Computed values

As dangling bond (backed by one Al, one Ga and one In) with added OH near the interface of Al2O3 on As-terminated In0.5Ga0.5As(001), depth 1.1 Å in the In₀.₅Ga₀.₅As, upper As-terminated (001) face against Al₂O₃, interface 1 / r2SCAN meta-GGA (remark: one site in one model; shallow levels aren't counted; a lower structure may be missing; the passivant doesn't stay bonded at the defect; the defect moves or rebonds away from this site) / stable charge state for EF from EV to EC in In₀.₅Ga₀.₅As: 0.00 e